Calculated properties

Task: estimate the MACE-MPA-0 (machine-learned potential) result for BaNi2Cd intermetallic [#166].
Answer: minimum optical phonon frequency ω_min at the Γ point (imaginary modes negative) 51.11 cm^-1

Task: estimate the OFR2 result for the hafnium tantalum oxide HfTaO4 [#109].
Answer: D(E) averaged from about 0.4 eV below to about 0.4 eV above EF 0.478 states/eV per atom

Q: What does rev-vdW-DF2 give for AlPS4 [#23]?
A: The minimum optical phonon frequency ω_min at the Γ point (imaginary modes negative) is 78.07 cm^-1, the mean κ_lat (T = 300 K) is 7.397 W/(m K) and the average κL at 300 K (isotopically pure) is 7.468 W/(m K).

Task: estimate the r2SCAN result for AgGeTaO5 [#15] (remark: doubtful).
Answer: hole effective mass (harmonic mean over directions) 4.512 m_0